Computed values

compound & symmetry & functional & result \\
\hline
Sr$_6$Ag$_5$Au & Cmmm & r²SCAN & L* value 71; CIELAB a* -2; colour coordinate b* -11; chroma (C*$_{ab}$) 11 \\
CaFe$_2$(SeO$_3$)$_4$ & P1 & r2SCAN+U & largest magnetic moment from the spin density integrated over an atomic sphere 4.00 μB \\
MnSn$_2$F$_6$ & C2/c & r2SCAN+U & electron density-of-states effective mass 0.53 m_0; effective density of states in the conduction band at room temperature 9.7e+18 cm⁻³; separation between the lowest conduction band and the next one of the same spin 1.37 eV; separation between the spin-up and spin-down conduction band minima 0.17 eV; m$_h$* 1.8 m_0; density-of-states mass m$_d$* for holes 1.5 m_0 \\
Zr6TiRh5 & Immm & r²SCAN & m(Ti) 1.38 μB \\